Calculated properties

- PdNiSi2 (Pmm2): SevenNet-l3i5 (machine-learned potential) (remark: doubtful: it relaxed to a cell whose proportions differ from the given one's by over 8%) lowest optical phonon at the zone centre (negative if imaginary) 138.7 cm⁻¹
- TiWO4 (I-4m2, no. 119): LDA lowest optical phonon at the zone centre (negative if imaginary) 187.8 cm⁻¹